Relaxed structures from a DFT study of interstitial P in Mg3CdTe4 (P-43m)

They can include metastable forms and reference structures, such as a clean host or a free molecule. Learned potentials proposed many of the starting structures, and made any amorphous part.

A periodic cell (Cd6Mg18PTe24, atomic moments summing to 0.5 μB), relaxed in r2SCAN+rVV10:
49
Lattice="6.4584 -6.4584 6.4584 6.4584 -6.4584 -6.4584 6.4584 12.9167 0" pbc="T T T"
Te 8.155 1.646 -4.858
Te 8.129 -4.845 -4.806
Te 11.419 4.763 -4.772
Mg 9.807 -6.467 -3.27
Mg 6.456 -3.191 -3.313
Mg 9.737 -0.039 -3.318
Mg 13.126 3.109 -3.242
Mg 9.769 6.394 -3.24
P 8.846 -8.637 -2.44
Te 11.303 -4.788 -1.653
Te 4.792 -4.729 -1.692
Te 8.118 -1.629 -1.732
Te 4.849 1.644 -1.686
Te 11.316 1.556 -1.707
Te 8.165 4.743 -1.705
Te 14.552 -1.659 -1.572
Te 13.628 4.62 -0.699
Mg 9.709 -9.711 -0.115
Mg 9.718 -3.152 -0.061
Cd 6.561 0.058 -0.101
Cd 6.477 6.362 -0.146
Cd 12.93 -6.398 0.001
Mg 3.213 -3.171 -0.014
Mg 16.249 -3.219 0.004
Cd 0.058 -0.038 0.025
Cd 12.924 0.015 0.021
Mg 3.245 3.2 -0.023
Mg 9.799 3.225 -0.039
Cd 6.18 -5.932 0.398
Te 11.251 -8.074 1.543
Te 4.938 -1.589 1.498
Te 8.112 7.974 1.465
Te 11.295 -1.619 1.635
Te 14.641 1.587 1.638
Te 8.156 1.655 1.588
Te 4.878 4.783 1.57
Te 8.184 -4.619 1.745
Te 11.159 4.883 1.774
Mg 9.708 -6.452 3.193
Mg 12.948 -3.246 3.169
Mg 9.7 0.019 3.215
Mg 6.517 3.233 3.2
Mg 12.952 3.233 3.164
Mg 6.45 -3.092 3.279
Mg 9.58 6.525 3.32
Te 8.102 -8.071 4.766
Te 4.916 -4.86 4.81
Te 11.328 1.642 4.774
Te 8.126 -1.574 4.866

A periodic cell (Cd6Mg18PTe24, charge -1), relaxed in r2SCAN+rVV10 with forces of up to 0.18 eV/Å left:
49
Lattice="6.4584 -6.4584 6.4584 6.4584 -6.4584 -6.4584 6.4584 12.9167 0" pbc="T T T"
Te 11.373 4.792 -4.925
Te 8.066 -4.792 -4.8
Te 8.313 2.616 -3.835
Mg 9.629 0.038 -3.44
Mg 9.69 -6.449 -3.261
Mg 9.704 6.319 -3.273
Mg 6.406 -3.204 -3.233
Mg 12.904 3.236 -3.201
Te 8.068 -1.571 -1.719
Te 11.361 1.516 -1.651
Te 11.256 8.057 -1.68
Te 8.119 -8.092 -1.648
Te 11.261 -4.827 -1.649
Te 14.636 -1.725 -1.587
Te 4.675 1.631 -1.538
Te 8.055 5.046 -1.407
Mg 9.743 -9.708 -0.063
Mg 9.651 -3.18 -0.086
Mg 9.695 3.172 -0.127
Cd 12.931 -6.408 0.006
Mg 16.14 -3.462 0.025
Cd 0.065 0.005 -0.023
Cd 6.467 0.029 -0.037
Cd 13.011 -0.035 -0.006
Cd 12.9 6.441 -0.049
Mg 9.686 9.666 -0.033
Mg 3.158 3.331 0.063
Cd 6.357 6.633 0.185
P 15.114 -5.602 0.84
Te 8.094 -4.827 1.54
Te 11.268 -8.074 1.591
Te 4.818 -1.627 1.585
Te 11.188 -1.558 1.566
Te 8.115 1.635 1.591
Te 14.666 1.592 1.594
Te 11.302 4.764 1.566
Te 4.922 4.737 1.695
Te 8.164 8.139 1.729
Mg 6.457 -3.261 3.138
Mg 13.022 3.221 3.122
Mg 9.681 -6.428 3.172
Mg 9.666 0.042 3.245
Mg 9.722 6.361 3.227
Mg 6.538 3.173 3.271
Mg 12.506 -2.858 3.59
Te 8.069 -1.692 4.715
Te 11.41 1.659 4.702
Te 8.131 -8.091 4.771
Te 4.868 -4.862 4.767

A periodic cell (Cd6Mg18PTe24, charge -1), relaxed in r2SCAN+rVV10 with forces of up to 0.16 eV/Å left:
49
Lattice="6.4584 -6.4584 6.4584 6.4584 -6.4584 -6.4584 6.4584 12.9167 0" pbc="T T T"
Te 7.085 -4.639 -5.823
Te 11.361 -1.48 -4.836
Te 11.209 4.634 -4.785
Te 8.059 1.618 -4.721
P 8.845 -4.302 -4.04
Mg 9.692 -6.423 -3.174
Mg 6.712 -3.258 -3.244
Mg 12.792 -3.223 -3.206
Mg 9.701 -0.009 -3.168
Mg 6.401 3.229 -3.155
Mg 12.989 3.191 -3.192
Mg 9.768 6.462 -3.248
Te 4.947 -4.833 -1.687
Te 14.531 -1.691 -1.651
Te 8.118 4.854 -1.667
Te 8.171 -8.15 -1.587
Te 11.322 1.631 -1.601
Te 11.34 -4.85 -1.494
Te 8.071 -1.504 -1.491
Te 4.743 1.703 -1.513
Cd 6.472 6.529 -0.089
Mg 9.867 -9.729 0.034
Cd 6.532 -6.466 -0.021
Mg 16.057 -3.335 0.003
Mg 3.368 -3.245 -0.026
Mg 9.674 -3.209 0.009
Cd 12.938 -0.052 -0.001
Mg 9.677 3.23 -0.028
Cd 12.955 -6.525 0.086
Cd 6.403 0.078 0.094
Mg 3.165 3.214 0.268
Te 8.099 8.145 1.529
Te 14.63 1.572 1.571
Te 11.31 4.799 1.576
Te 8.077 -4.793 1.666
Te 4.832 -1.635 1.702
Te 11.278 -1.621 1.665
Te 8.061 1.734 1.665
Te 11.296 -8.056 1.775
Mg 12.946 3.146 3.105
Mg 9.542 6.351 3.057
Mg 9.648 0.046 3.191
Mg 9.682 -6.381 3.277
Mg 6.472 -3.234 3.34
Te 11.102 7.974 4.61
Te 14.632 4.651 4.693
Te 8.169 -1.576 4.845
Te 11.265 1.675 4.758
Cd 12.613 5.923 6.106

A periodic cell (Cd6Mg18PTe24, charge +3), relaxed in r2SCAN+rVV10:
49
Lattice="6.4584 -6.4584 6.4584 6.4584 -6.4584 -6.4584 6.4584 12.9167 0" pbc="T T T"
Te 8.099 -4.788 -4.784
Te 8.121 1.701 -4.846
Te 11.233 4.821 -4.833
Mg 9.678 -0.138 -3.257
P 9.686 3.258 -3.267
Mg 13.113 3.28 -3.262
Mg 9.726 -6.424 -3.238
Mg 6.452 -3.189 -3.24
Mg 9.679 6.672 -3.246
Te 14.523 -1.558 -1.737
Te 11.247 1.724 -1.708
Te 8.096 4.82 -1.717
Te 11.245 -11.219 -1.621
Te 8.112 -8.012 -1.633
Te 4.841 -4.768 -1.638
Te 11.278 -4.745 -1.634
Te 8.064 -1.609 -1.639
Te 4.784 1.621 -1.628
Te 8.085 11.275 -1.632
Cd 12.718 -6.624 -0.203
Mg 16.132 -3.19 -0.226
Mg 9.7 -9.587 -0.005
Cd 6.486 -6.376 -0.023
Mg 9.617 -3.225 -0.022
Mg 3.296 -3.147 -0.013
Cd 6.439 0.015 -0.016
Mg 3.205 3.216 -0.015
Mg 9.675 3.307 0.146
Cd 6.294 6.662 0.145
Cd 13.099 -0.149 0.172
Te 8.072 -4.781 1.647
Te 4.845 -1.587 1.645
Te 11.195 -1.575 1.576
Te 8.066 1.657 1.603
Te 14.525 1.739 1.595
Te 4.841 4.802 1.586
Te 11.317 4.908 1.615
Te 8.164 8.114 1.571
Te 11.272 -8.042 1.673
Mg 9.633 -6.42 3.22
Mg 6.452 -3.19 3.224
Mg 12.698 -3.226 3.184
Mg 9.624 0.042 3.195
Mg 6.456 3.223 3.199
Mg 12.897 3.307 3.206
Mg 9.741 6.517 3.205
Te 11.295 1.636 4.734
Te 8.125 -1.614 4.819
Cd 6.66 -6.217 6.26

A periodic cell (Cd6Mg18PTe24, charge +2, atomic moments summing to 0.5 μB), relaxed in r2SCAN+rVV10 with forces of up to 0.11 eV/Å left:
49
Lattice="6.4584 -6.4584 6.4584 6.4584 -6.4584 -6.4584 6.4584 12.9167 0" pbc="T T T"
Cd 6.533 -6.415 -6.412
Te 8.138 -4.776 -4.78
Te 8.14 1.604 -4.795
Te 11.383 4.844 -4.789
Mg 9.743 -0.067 -3.281
Mg 13.029 3.214 -3.274
Mg 9.776 6.525 -3.303
Mg 9.685 -6.413 -3.18
Mg 6.506 -3.195 -3.197
Mg 12.865 -3.208 -3.023
Te 11.44 1.515 -1.751
Te 8.054 4.918 -1.823
Te 4.789 1.716 -1.685
Te 11.361 -11.233 -1.575
Te 8.114 -8.112 -1.609
Te 4.802 -4.752 -1.636
Te 1.656 -1.614 -1.602
Te 8.152 -1.604 -1.591
Te 11.272 -4.845 -1.531
Te 14.606 -1.633 -1.502
Mg 9.745 3.198 -0.537
Cd 6.505 -6.349 -0.164
Cd 6.296 -0.06 -0.211
Mg 9.749 -9.645 0.036
Mg 3.231 3.262 0.017
Cd 6.546 6.447 0.049
Cd 12.949 -6.475 0.05
Mg 9.637 -3.268 0.067
Mg 3.284 -3.152 0.053
Mg 16.212 -3.223 0.125
Cd 12.936 0.009 0.105
Te 11.244 -1.621 1.625
Te 14.581 1.681 1.627
Te 11.26 4.688 1.649
Te 4.931 4.759 1.637
Te 8.226 8.056 1.643
Te 11.323 -8.083 1.682
Te 8.03 -4.884 1.673
Te 4.881 -1.538 1.688
Te 8.228 1.729 1.662
P 8.735 4.222 1.695
Mg 12.905 -3.246 3.134
Mg 9.695 -6.475 3.232
Mg 6.491 -3.191 3.247
Mg 9.837 -0.006 3.361
Mg 13.013 3.117 3.377
Mg 9.736 6.526 3.394
Te 8.118 -1.587 4.825
Te 11.329 1.645 4.948

A periodic cell (Cd6Mg18PTe24, charge +2, atomic moments summing to 0.5 μB), relaxed in r2SCAN+rVV10 with forces of up to 0.16 eV/Å left:
49
Lattice="6.4584 -6.4584 6.4584 6.4584 -6.4584 -6.4584 6.4584 12.9167 0" pbc="T T T"
Te 8.116 -4.886 -4.876
Te 11.265 4.764 -4.871
Te 11.281 -1.661 -4.798
Te 8.015 1.569 -4.813
Mg 9.689 -6.515 -3.26
Mg 9.672 -0.029 -3.251
Mg 12.928 3.202 -3.277
Mg 6.524 -3.332 -3.201
Mg 12.902 -3.249 -3.21
Mg 9.791 6.371 -3.146
Te 11.209 -4.829 -1.665
Te 8.092 -1.657 -1.657
Te 11.22 1.691 -1.695
Te 8.069 4.818 -1.66
Te 14.544 4.782 -1.674
Te 8.135 11.175 -1.667
Te 4.914 -4.904 -1.615
Te 14.527 -1.629 -1.601
Te 4.901 1.669 -1.566
Mg 16.217 3.147 -0.266
Cd 12.925 -6.395 -0.139
Cd 12.721 -0.055 -0.15
Mg 16.052 -3.281 0.026
Mg 9.686 -3.212 -0.005
Cd 6.511 -0.036 0.017
Mg 3.249 3.231 0.016
Mg 9.607 3.198 -0.015
Cd 6.454 6.394 0.024
Mg 9.791 9.561 0.016
Cd 19.257 0.059 0.052
Cd 12.991 6.373 0.054
Te 11.261 -8.175 1.645
Te 8.128 -4.843 1.622
Te 4.824 -1.654 1.597
Te 11.235 4.789 1.587
Te 8.081 8.072 1.594
Te 11.264 -1.617 1.651
Te 8.077 1.622 1.665
Te 14.616 1.602 1.672
P 15.185 4.055 2.309
Mg 6.476 -3.23 3.155
Mg 12.909 -3.222 3.207
Mg 9.619 -0.041 3.246
Mg 9.611 6.394 3.166
Mg 9.774 -6.278 3.277
Mg 12.62 3.144 3.27
Te 11.328 7.989 4.668
Te 8.052 -1.706 4.843
Te 11.188 1.533 4.909

A periodic cell (Cd6Mg18PTe24, charge +1), relaxed in r2SCAN+rVV10:
49
Lattice="6.4584 -6.4584 6.4584 6.4584 -6.4584 -6.4584 6.4584 12.9167 0" pbc="T T T"
Te 8.061 -4.75 -4.869
Te 11.262 -1.677 -4.805
Te 8.115 1.715 -4.839
Te 11.399 4.789 -4.828
Mg 6.584 -2.969 -3.38
Mg 9.748 0.089 -3.296
Mg 13.032 3.103 -3.339
Mg 9.62 -6.277 -3.178
Mg 12.945 -3.196 -3.211
Mg 9.838 6.338 -3.161
Te 4.683 1.711 -1.799
Te 4.965 -4.582 -1.699
Te 14.62 -1.607 -1.657
Te 8.049 -1.404 -1.682
Te 11.409 1.6 -1.661
Te 14.657 4.698 -1.717
Te 11.264 -4.72 -1.603
Te 8.158 4.771 -1.624
Mg 9.755 -2.925 -0.163
Cd 6.25 0.103 -0.078
Mg 9.594 2.974 -0.081
Mg 3.2 3.287 -0.05
Cd 12.912 -6.348 0.014
Mg 16.198 -3.2 -0.018
Mg 3.246 -3.113 -0.017
Cd 13.043 -0.002 0.024
Mg 16.247 3.116 -0.045
Cd 6.489 6.336 0.044
Cd 12.82 5.46 0.12
P 5.703 -5.102 0.689
Te 8.05 -4.472 1.49
Te 8.218 8.012 1.513
Te 11.217 -8.023 1.551
Te 11.304 -1.531 1.642
Te 7.951 1.559 1.617
Te 4.692 -1.458 1.654
Te 14.738 1.56 1.704
Te 11.089 4.253 1.862
Mg 9.557 -6.416 3.086
Mg 9.8 6.394 3.131
Mg 12.919 -3.177 3.19
Mg 6.372 -3.009 3.223
Mg 9.653 0.057 3.226
Mg 13.021 2.978 3.368
Te 8.072 -8.059 4.745
Te 4.91 -4.856 4.716
Te 8.052 -1.537 4.845
Te 11.297 1.514 4.935
Cd 6.483 -6.445 6.43

A periodic cell (Cd6Mg18PTe24, charge +1), relaxed in r2SCAN+rVV10 with forces of up to 0.15 eV/Å left:
49
Lattice="6.4584 -6.4584 6.4584 6.4584 -6.4584 -6.4584 6.4584 12.9167 0" pbc="T T T"
Te 11.435 4.732 -4.982
Te 8.085 -4.812 -4.788
Te 8.046 1.701 -4.791
Te 11.276 -1.54 -4.715
Mg 9.67 -6.507 -3.258
Mg 12.959 3.153 -3.27
Mg 9.82 6.269 -3.305
Mg 12.872 -3.26 -3.226
Mg 9.643 0.073 -3.19
Mg 6.322 -3.348 -3.144
P 4.138 -1.51 -2.423
Te 7.951 -1.572 -1.721
Te 14.616 4.709 -1.662
Te 11.159 -4.801 -1.641
Te 14.535 -1.701 -1.638
Te 11.279 1.665 -1.627
Te 8.18 4.836 -1.611
Te 11.36 7.782 -1.597
Te 4.927 2.127 -1.438
Mg 9.554 -3.145 -0.082
Cd 12.847 -0.078 -0.07
Cd 0.12 0.049 -0.052
Cd 6.36 0.092 -0.072
Mg 16.055 2.958 -0.096
Mg 9.788 9.468 -0.06
Cd 12.84 -6.285 0.028
Mg 16.153 -3.282 -0.042
Mg 9.659 3.171 0.044
Cd 6.499 6.407 0.027
Cd 12.983 6.198 0.059
Mg 3.117 3.445 0.162
Te 11.162 -8.242 1.547
Te 4.754 -1.624 1.511
Te 8.004 -4.785 1.566
Te 11.165 -1.622 1.593
Te 14.589 1.406 1.614
Te 8.16 8.01 1.648
Te 8.039 1.595 1.656
Te 11.308 4.68 1.703
Mg 12.899 2.947 3.129
Mg 6.385 -3.155 3.16
Mg 12.956 -3.017 3.183
Mg 9.704 6.349 3.237
Mg 9.823 -5.738 3.321
Mg 9.598 -0.036 3.269
Te 14.592 4.595 4.715
Te 11.352 8.021 4.744
Te 11.276 1.522 4.845
Te 7.919 -1.593 4.895

A periodic cell (Cd6Mg18PTe24, atomic moments summing to 0.6 μB), relaxed in r2SCAN+rVV10:
49
Lattice="6.4584 -6.4584 6.4584 6.4584 -6.4584 -6.4584 6.4584 12.9167 0" pbc="T T T"
Cd 12.898 6.436 -6.317
Te 11.217 -1.668 -4.788
Te 8.065 1.583 -4.758
Te 8.088 -4.897 -4.658
Te 11.256 4.795 -4.705
Mg 12.826 -3.297 -3.181
Mg 9.661 -0.037 -3.16
Mg 6.443 3.215 -3.177
Mg 12.936 3.197 -3.176
Mg 9.71 6.512 -3.175
Mg 9.714 -6.506 -3.101
Mg 6.462 -3.259 -3.114
Te 8.068 4.877 -1.656
Te 14.544 -1.752 -1.64
Te 11.29 1.604 -1.613
Te 14.569 4.756 -1.561
Te 11.302 -4.891 -1.485
Te 8.097 -1.66 -1.518
Te 1.689 -1.591 -1.481
Te 17.585 1.425 -1.51
Te 4.799 1.684 -1.527
Te 11.297 8.062 -1.516
Cd 13.066 0.033 -0.081
Mg 9.716 3.321 -0.099
Mg 9.713 -9.715 0.09
Cd 12.948 -6.612 0.103
Mg 9.666 -3.261 0.147
Mg 16.105 -3.228 0.116
Cd 6.422 -0.042 0.093
Mg 3.08 3.222 0.076
Cd 6.475 6.388 0.101
Cd 12.953 6.394 0.058
Mg 9.708 9.665 0.106
Te 8.078 1.807 1.526
Te 11.43 -1.579 1.571
Te 8.037 -4.893 1.742
Te 14.536 1.647 1.706
Te 11.31 4.751 1.67
Te 8.103 8.044 1.705
Te 11.227 -8.138 1.808
Te 4.83 -1.691 1.768
Mg 10.218 0.622 2.895
Mg 9.652 6.331 3.232
Mg 9.688 -6.43 3.344
Mg 13.029 3.328 3.333
Mg 6.346 -3.394 3.472
Te 8.474 -1.37 3.479
Te 11.435 1.783 5.006
P 7.45 -2.255 5.491

A periodic cell (Cd6Mg18PTe24, atomic moments summing to 0.5 μB), relaxed in r2SCAN+rVV10:
49
Lattice="6.4584 -6.4584 6.4584 6.4584 -6.4584 -6.4584 6.4584 12.9167 0" pbc="T T T"
Te 7.945 -4.916 -4.972
Te 11.216 4.765 -4.872
Te 8.099 1.614 -4.722
Mg 9.471 -6.758 -3.478
Mg 12.86 3.203 -3.256
Mg 9.656 6.395 -3.271
P 10.938 -4.818 -3.154
Mg 6.481 -3.353 -3.214
Mg 9.726 -0.004 -3.189
Mg 6.411 3.226 -3.198
Te 8.129 -1.714 -1.664
Te 14.518 -1.6 -1.734
Te 11.26 7.997 -1.676
Te 4.819 1.597 -1.608
Te 11.28 1.635 -1.602
Te 8.063 4.824 -1.639
Te 14.506 4.75 -1.608
Te 11.839 -4.482 -0.894
Cd 6.449 6.586 -0.135
Mg 9.668 9.623 -0.1
Mg 16.011 -3.236 -0.032
Cd 6.486 -0.052 -0.023
Cd 12.905 -0.051 -0.018
Mg 9.654 3.224 -0.011
Mg 16.12 3.16 0.009
Cd 12.889 6.434 -0.011
Mg 3.252 3.185 0.068
Cd 13.051 -6.769 0.248
Mg 9.632 -3.149 0.167
Te 4.851 -1.78 1.518
Te 4.806 5.009 1.492
Te 8.073 -4.881 1.645
Te 8.073 1.624 1.608
Te 14.518 1.587 1.629
Te 11.238 4.834 1.606
Te 8.059 8.13 1.582
Te 11.221 -8.229 1.734
Te 11.257 -1.544 1.746
Mg 6.367 3.312 3.055
Mg 6.45 -3.269 3.221
Mg 12.886 3.237 3.156
Mg 9.638 6.487 3.159
Mg 9.68 -6.472 3.254
Mg 9.62 0.058 3.287
Te 8.103 -1.706 4.827
Te 11.217 1.737 4.777
Te 14.515 4.79 4.778
Te 11.214 8.096 4.759
Cd 12.774 6.376 6.333

A periodic cell (Cd6Mg18PTe24, charge -1), relaxed in r2SCAN+rVV10:
49
Lattice="6.4584 -6.4584 6.4584 6.4584 -6.4584 -6.4584 6.4584 12.9167 0" pbc="T T T"
Te 8.061 -4.883 -4.856
Te 11.21 4.875 -4.887
Mg 12.92 3.287 -3.4
Mg 9.719 -6.467 -3.286
Mg 9.607 -0.043 -3.335
Mg 9.477 6.393 -3.305
Mg 6.433 -3.311 -3.232
Te 14.667 -1.72 -1.865
Te 11.208 1.727 -1.89
Te 11.268 -4.823 -1.662
Te 8.115 -1.72 -1.675
Te 14.565 4.8 -1.739
Te 11.197 7.986 -1.712
Te 8.044 4.684 -1.599
Te 4.801 1.463 -1.518
Cd 13.177 0.258 -0.58
Mg 9.843 -9.571 -0.116
Cd 12.847 6.343 -0.098
Cd 6.418 6.406 -0.059
Mg 9.684 9.637 -0.059
Mg 16.088 -3.242 0.011
Cd 6.472 -0.162 0.033
Mg 9.659 3.096 0.003
Mg 3.202 3.173 -0.032
Cd 12.854 -6.418 0.056
Mg 9.672 -3.276 0.051
Te 14.697 1.79 1.46
Te 8.01 -4.979 1.557
Te 8.136 1.454 1.646
Te 11.301 4.683 1.568
Te 4.803 4.762 1.61
Te 8.081 8.049 1.565
Te 11.281 -8.073 1.707
Te 14.454 -4.76 1.668
Te 4.811 -1.762 1.657
Te 12.288 -0.643 1.84
P 10.541 -2.436 2.186
Mg 6.47 3.124 3.127
Mg 9.772 6.432 3.071
Mg 6.554 -3.285 3.205
Mg 12.662 -3.249 3.229
Mg 9.707 -0.292 3.202
Mg 12.861 3.019 3.174
Mg 9.613 -6.486 3.262
Te 11.299 8.063 4.736
Te 14.475 4.701 4.771
Te 7.98 -1.657 4.941
Te 11.158 1.561 4.851
Cd 12.906 6.417 6.38

A periodic cell (Cd6Mg18PTe24, charge -1), relaxed in r2SCAN+rVV10 with forces of up to 0.12 eV/Å left:
49
Lattice="6.4584 -6.4584 6.4584 6.4584 -6.4584 -6.4584 6.4584 12.9167 0" pbc="T T T"
Te 8.079 -4.926 -4.946
Te 11.347 4.741 -4.908
Te 8.195 1.509 -4.793
Mg 6.561 -3.242 -3.252
Mg 13.009 3.188 -3.287
Mg 9.794 6.409 -3.305
Mg 9.619 -6.397 -3.156
Mg 9.714 -0.242 -3.212
Mg 6.563 3.143 -3.247
Mg 12.809 -3.126 -3.104
P 8.688 -2.387 -2.411
Te 4.869 -4.837 -1.684
Te 11.402 1.572 -1.736
Te 4.7 1.704 -1.733
Te 8.243 4.739 -1.718
Te 11.386 -4.954 -1.578
Te 14.612 -1.648 -1.589
Te 14.549 4.788 -1.613
Te 8.343 -0.626 -0.621
Mg 9.662 -3.197 -0.228
Cd 6.575 6.397 -0.173
Mg 9.7 3.035 -0.053
Mg 9.693 9.656 -0.081
Mg 9.743 -9.721 -0.027
Cd 13.026 -6.554 0.014
Mg 16.184 -3.358 -0.035
Cd 12.935 -0.031 0.016
Mg 3.2 3.263 0.009
Cd 12.889 6.421 -0.006
Cd 5.954 0.286 0.294
Te 8.091 -4.792 1.511
Te 4.96 4.833 1.478
Te 8.14 8.035 1.544
Te 11.319 -8.133 1.631
Te 11.384 -1.769 1.61
Te 14.618 1.594 1.613
Te 11.267 4.74 1.57
Te 4.645 -1.689 1.73
Te 8.028 1.798 1.812
Mg 9.663 -6.447 3.104
Mg 9.686 -0.075 3.058
Mg 6.474 -3.244 3.158
Mg 12.921 3.168 3.157
Mg 9.694 6.387 3.172
Te 8.121 -1.672 4.737
Te 11.303 1.541 4.721
Te 14.581 4.775 4.701
Te 11.295 8.051 4.747
Cd 12.937 6.375 6.333

A periodic cell (Cd6Mg18PTe24, charge +1), relaxed in r2SCAN+rVV10 with forces of up to 0.10 eV/Å left:
49
Lattice="6.4584 -6.4584 6.4584 6.4584 -6.4584 -6.4584 6.4584 12.9167 0" pbc="T T T"
Te 8.255 -4.714 -4.92
Te 8.179 1.624 -4.816
Te 11.211 4.901 -4.79
Mg 9.9 0.046 -3.361
Mg 9.436 6.413 -3.289
Mg 9.791 -6.324 -3.166
Mg 12.831 3.313 -3.175
Mg 5.631 -3.357 -3.096
P 7.893 -4.097 -2.471
Te 8.286 -1.662 -1.766
Te 11.217 -11.145 -1.662
Te 8.028 -7.928 -1.715
Te 4.818 1.531 -1.736
Te 11.531 -4.865 -1.61
Te 14.586 -1.613 -1.645
Te 11.268 1.659 -1.6
Te 8.006 4.745 -1.627
Te 10.738 7.946 -1.399
Mg 9.848 -3.307 -0.08
Cd 6.384 -0.114 -0.075
Mg 3.466 3.322 -0.116
Mg 16.01 3.338 -0.079
Cd 13.101 -6.535 0.03
Mg 16.167 -3.2 -0.022
Cd 12.92 -0.003 -0.02
Cd 19.187 0.121 0.022
Mg 9.666 3.243 0.009
Cd 6.489 6.504 -0.035
Cd 12.793 6.52 -0.043
Mg 9.433 9.817 0.147
Te 8.047 -4.746 1.491
Te 8.115 1.49 1.507
Te 11.189 -8.016 1.556
Te 11.33 -1.675 1.611
Te 4.786 -1.629 1.648
Te 14.476 1.735 1.596
Te 4.984 4.774 1.634
Te 11.236 4.852 1.645
Te 7.96 8.129 1.74
Mg 9.54 -6.407 3.138
Mg 12.918 -3.3 3.191
Mg 6.478 -3.207 3.184
Mg 9.738 -0.029 3.178
Mg 6.634 3.157 3.19
Mg 9.671 6.516 3.223
Mg 12.871 3.296 3.266
Te 8.177 -1.689 4.779
Te 11.268 1.636 4.807
Te 7.984 -7.934 4.875

A periodic cell (Cd6Mg18PTe24, charge +3), relaxed in r2SCAN+rVV10:
49
Lattice="6.4584 -6.4584 6.4584 6.4584 -6.4584 -6.4584 6.4584 12.9167 0" pbc="T T T"
Te 8.139 -4.774 -4.797
Te 11.235 -1.679 -4.798
Te 11.287 4.843 -4.769
Mg 9.686 -6.641 -3.222
Mg 6.257 -3.228 -3.226
P 9.692 -3.231 -3.243
Mg 9.678 0.183 -3.226
Mg 12.91 3.228 -3.217
Mg 9.652 6.464 -3.22
Te 11.257 -4.789 -1.675
Te 8.102 -1.649 -1.672
Te 4.847 1.598 -1.699
Te 11.28 -11.235 -1.612
Te 1.685 -1.661 -1.619
Te 14.586 -1.593 -1.609
Te 11.303 1.649 -1.612
Te 8.107 4.77 -1.625
Te 14.528 4.799 -1.613
Te 11.256 8.05 -1.607
Mg 3.231 3.231 -0.203
Cd 6.689 6.67 -0.217
Mg 16.17 -3.17 0.019
Cd 12.942 0.028 0
Mg 16.075 3.187 0.016
Mg 9.757 3.265 0.018
Cd 12.896 6.423 0.002
Mg 9.672 9.627 0.02
Cd 6.318 0.14 0.15
Cd 13.092 -6.637 0.172
Mg 9.677 -3.219 0.162
Te 11.204 -8.072 1.596
Te 8.058 -4.85 1.63
Te 14.526 -4.756 1.608
Te 4.843 -1.692 1.61
Te 11.307 -1.601 1.629
Te 8.158 1.617 1.6
Te 14.526 1.629 1.674
Te 11.3 4.835 1.674
Te 8.09 8.082 1.693
Mg 9.636 -6.454 3.218
Mg 6.461 -3.269 3.22
Mg 12.898 -3.188 3.221
Mg 9.741 0.014 3.217
Mg 6.659 3.237 3.234
Mg 12.913 3.232 3.245
Mg 9.725 6.461 3.244
Te 8.078 -1.603 4.744
Te 11.247 1.655 4.851
Cd 12.712 6.237 6.24

A periodic cell (Cd6Mg18PTe24, atomic moments summing to 0.5 μB), relaxed in r2SCAN+rVV10:
49
Lattice="6.4584 -6.4584 6.4584 6.4584 -6.4584 -6.4584 6.4584 12.9167 0" pbc="T T T"
Te 7.998 -5.001 -4.832
Te 11.257 4.727 -4.806
Te 8.102 1.497 -4.745
P 10.542 -2.466 -4.252
Mg 9.708 6.44 -3.279
Mg 9.637 -6.522 -3.172
Mg 6.49 -3.33 -3.208
Mg 12.879 3.146 -3.201
Mg 9.671 -0.162 -3.138
Mg 12.683 -3.293 -3.047
Te 8.112 4.79 -1.722
Te 4.802 1.635 -1.597
Te 11.183 1.625 -1.551
Te 17.661 1.563 -1.622
Te 14.501 4.744 -1.597
Te 11.269 8.049 -1.636
Te 8.021 -1.709 -1.523
Te 14.498 -1.723 -1.533
Te 11.234 -5.032 -1.442
Cd 6.683 6.855 -0.514
Mg 3.336 -3.134 -0.049
Cd 12.864 -0.024 0.018
Mg 3.126 3.147 0.048
Mg 16.123 3.182 0.03
Cd 12.9 6.434 -0.005
Cd 12.925 -6.628 0.122
Mg 9.662 -3.311 0.062
Mg 16.089 -3.312 0.077
Cd 6.428 0.019 0.054
Mg 9.595 3.242 0.071
Te 14.506 1.604 1.648
Te 11.198 4.881 1.62
Te 8.197 8.234 1.569
Te 11.252 -8.206 1.729
Te 8.05 -4.884 1.683
Te 11.234 -1.666 1.663
Te 4.847 -1.631 1.704
Te 7.954 1.706 1.714
Te 5.739 5.747 1.868
Mg 12.886 3.304 3.132
Mg 12.889 -3.287 3.21
Mg 9.58 -0.024 3.181
Mg 9.544 6.422 3.245
Mg 9.69 -6.476 3.257
Mg 6.418 -3.303 3.281
Te 11.145 1.76 4.643
Te 8.083 -1.69 4.84
Te 14.531 4.797 4.801
Cd 12.823 6.344 6.426

A periodic cell (Cd6Mg18PTe24, atomic moments summing to 0.6 μB), relaxed in r2SCAN+rVV10:
49
Lattice="6.4584 -6.4584 6.4584 6.4584 -6.4584 -6.4584 6.4584 12.9167 0" pbc="T T T"
Te 8.107 -4.934 -4.924
Te 8.184 1.534 -4.86
Te 11.362 4.734 -4.871
Mg 9.86 -0.193 -3.376
Mg 13.014 3.168 -3.271
Mg 9.808 6.414 -3.296
Mg 6.593 -3.284 -3.241
Mg 9.58 -6.468 -3.138
Mg 12.895 -3.137 -3.14
P 8.738 -2.292 -2.374
Te 8.21 4.72 -1.782
Te 11.353 -4.921 -1.657
Te 4.894 -4.831 -1.669
Te 11.406 1.537 -1.725
Te 14.623 -1.644 -1.591
Te 4.754 1.664 -1.648
Te 14.532 4.758 -1.565
Te 7.97 -0.343 -1.141
Mg 9.658 -3.25 -0.194
Cd 6.631 6.419 -0.2
Mg 9.704 3.065 -0.109
Mg 9.679 9.652 -0.104
Mg 9.754 -9.726 0.015
Cd 12.973 -6.521 -0.008
Mg 16.208 -3.322 -0.037
Cd 12.959 -0.039 0.025
Mg 3.201 3.259 0.007
Cd 12.877 6.407 0.02
Cd 5.883 0.307 0.605
Te 5.035 4.782 1.421
Te 8.106 -4.815 1.541
Te 8.15 8.037 1.548
Te 11.269 -1.732 1.555
Te 14.615 1.585 1.634
Te 11.239 4.728 1.57
Te 11.36 -8.133 1.661
Te 4.628 -1.79 1.803
Te 8.091 1.731 1.78
Mg 12.926 3.187 3.148
Mg 9.705 -6.457 3.151
Mg 6.493 -3.311 3.228
Mg 12.958 -3.329 3.159
Mg 9.717 -0.069 3.171
Mg 9.701 6.398 3.177
Te 11.333 1.568 4.745
Te 14.576 4.792 4.71
Te 8.1 -1.67 4.768
Te 11.289 8.027 4.795
Cd 12.929 6.36 6.368
